First-principles data

non-crystalline InGaZnO4 formed by cooling at 270 kelvin per picosecond, In atom (bonded to 6 O; 2.91 Å from the defect) at interstitial H (charge +1; as a hydroxyl; nearest metals Zn at 2.4 Å, In at 2.6 Å, Ga at 2.6 Å, In at 2.8 Å and In at 2.9 Å); LAK on r2SCAN geometries (remark: such values missed their lab check, which had only other elements; a learned potential made the glass); ¹¹⁵In nuclear quadrupole coupling constant (C_Q) -160 MHz